{"formula": "hydroxylated hexagonal La2O3(0001), with 10.0 OH per nm²", "case": "Cl atom (bonded to Hf; accepting an H bond from O) of intact adsorbed HfCl4, coverage 0.83 per nm²", "xc": "r2SCAN ΔSCF on r2SCAN+rVV10 geometries", "remark": "not checked against measurements; one of several forms of this termination; the surface is metastable, as it has a lower form; a bond of the surface opens; a little less sure, as it converged slowly", "core-level Cl 2p3/2 binding-energy shift (relative to Cl bonded to Hf in gaseous HfCl4) [eV]": -3.85, "final-state (screening) part of the Cl 2p3/2 shift (relative to Cl bonded to Hf in gaseous HfCl4) [eV]": -1.06}
{"formula": "clean 4H-SiC (11-20)", "case": "Cl atom (bonded to Si of the surface) of reacted SiH2Cl2 (split into ClH2Si (on C and Si) and Cl (on Si)), coverage 0.93 per nm²", "xc": "HSE06 ΔSCF on r2SCAN+rVV10 geometries", "remark": "not checked against measurements; other products may be lower", "core-level Cl 2p3/2 binding-energy shift (relative to Cl bonded to Si in gaseous SiH2Cl2) [eV]": -2.22}
{"formula": "bare CoSi2(111), ending in a Si-Co-Si trilayer", "case": "Cl atom (bonded to Al, and to Si of the surface; one of 2 alike) of intact adsorbed AlMeCl2, coverage 0.91 per nm²", "xc": "PBEsol ΔSCF on r2SCAN+rVV10 geometries", "remark": "not checked against measurements; at best metastable, as a reacted form is lower", "core-level Cl 2p3/2 binding-energy shift (relative to Cl bonded to Al in gaseous AlMeCl2, after adding the adsorbate-free surface's work function) [eV]": -1.66}
{"formula": "clean anatase TiO2(101)", "case": "Cl atom (bonded to Ti of the surface) of reacted SiH2Cl2 (split into ClH2Si (on O and Ti) and Cl (on Ti)), coverage 0.86 per nm²", "xc": "PBEsol ΔSCF on r2SCAN+rVV10 geometries", "remark": "not checked against measurements; other products may be lower", "core-level Cl 2p3/2 binding-energy shift (relative to Cl bonded to Si in gaseous SiH2Cl2) [eV]": -3.11}
{"formula": "pristine RuAl (110) facet", "case": "Cl atom (in Cl4Ta; bonded to Ta; one of 2 alike) of reacted TaCl5 (split into Cl4Ta (on Al and Ru) and Cl (on Al and Ru)), coverage 1.00 per nm²", "xc": "r2SCAN ΔSCF on r2SCAN+rVV10 geometries", "remark": "not checked against measurements; other products may be lower", "core-level Cl 2p3/2 binding-energy shift (relative to Cl bonded to Ta in gaseous TaCl5, a mean over 5 such atoms, after adding the adsorbate-free surface's work function) [eV]": -2.62, "initial-state part of the Cl 2p3/2 shift (relative to Cl bonded to Ta in gaseous TaCl5, a mean over 5 such atoms, after adding the adsorbate-free surface's work function) [eV]": -0.61, "final-state (screening) part of the Cl 2p3/2 shift (relative to Cl bonded to Ta in gaseous TaCl5, a mean over 5 such atoms, after adding the adsorbate-free surface's work function) [eV]": -2.01}
{"formula": "bare bixbyite Y2O3(111)", "case": "Cl atom (in Cl3Hf; bonded to Hf) of reacted HfCl4 (split into Cl3Hf (on O and Y) and Cl (on Y)), coverage 0.52 per nm²", "xc": "HSE06 ΔSCF on r2SCAN+rVV10 geometries", "remark": "not checked against measurements; other products may be lower", "core-level Cl 2p3/2 binding-energy shift (relative to Cl bonded to Hf in gaseous HfCl4) [eV]": -3.55}
{"formula": "hydroxylated ZnO(10-10) surface of wurtzite with 3.0 terminal OH, 3.0 bridging OH and 3.0 H2O molecules per nm²", "case": "Cl atom (in ClMoO2; bonded to Mo) of reacted MoO2Cl2 (split into ClHMoO3 (with OH from the slab, with no bond to the surface) and Cl (on Zn)), coverage 0.75 per nm²", "xc": "PBEsol ΔSCF on r2SCAN+rVV10 geometries", "remark": "not checked against measurements; other products may be lower", "core-level Cl 2p3/2 binding-energy shift (relative to Cl bonded to Mo in gaseous MoO2Cl2) [eV]": -2.16}
{"formula": "W(110) surface with a 1/2 ML (2×1) oxygen overlayer in threefold sites", "case": "Cl atom (in Cl3Ti; bonded to Ti) of the adsorbed product of the step TiCl4 → TiCl3* + Cl*, coverage 0.88 per nm²", "xc": "r2SCAN ΔSCF on r2SCAN+rVV10 geometries", "remark": "not checked against measurements; the product may have lower forms", "core-level Cl 2p3/2 binding-energy shift (relative to Cl bonded to Ti in gaseous TiCl4, after adding the adsorbate-free surface's work function) [eV]": -2.69, "initial-state part of the Cl 2p3/2 shift (relative to Cl bonded to Ti in gaseous TiCl4, after adding the adsorbate-free surface's work function) [eV]": -0.76, "final-state (screening) part of the Cl 2p3/2 shift (relative to Cl bonded to Ti in gaseous TiCl4, after adding the adsorbate-free surface's work function) [eV]": -1.93}